Benchmark for Na2S5 (Pnma)

Density: measured: 2.08 g/cm³ | calculated: HSE06 1.94 g/cm³; r2SCAN+rVV10 2.18 g/cm³; r²SCAN 2.11 g/cm³